We ran r2SCAN ΔSCF on r2SCAN+rVV10 geometries on a surface Zr atom (bonded to 6 O, and to Cl of the adsorbate; 1.6 Å below the adsorbate-free surface's top heavy atom; one of 2 alike) beside intact adsorbed Cl2 on hydroxylated m-ZrO2(-111) slab with 4.5 bridge-bonded OH per nm² of surface (coverage 0.75 × 10¹⁴ cm⁻²) (remark: its lab check passed, but had no case like this; its calibration, in a metal, may not carry over; at best metastable, as a reacted form is lower; a bond of the surface opens; less sure for a transition metal in a compound) and found that its Zr 3d5/2 core-level binding energy (CLBE, from the surface's pre-adsorption vacuum level, aligned to one measured peak) is 185.88 eV.
When a Zr atom (bonded to 3 N and C, and to 3 N of the surface) of intact adsorbed ZrCp(NMe2)3 on clean β-Si3N4(0001) surface (coverage 0.67 × 10¹⁴ cm⁻²) is calculated with PBEsol ΔSCF on r2SCAN+rVV10 geometries (remark: its lab check passed, but had no case like this; the surface is metastable, as it has a lower form; partly dissociated, with a bond stretched by over 18%; its calibration, in a metal, may not carry over; less sure, as electrons probably drifted into a level that the hole pulls down; less sure for a transition metal in a compound), the Zr 3d5/2 core-level binding energy (CLBE, from the surface's pre-adsorption vacuum level, aligned to one measured peak) is 186.82 eV.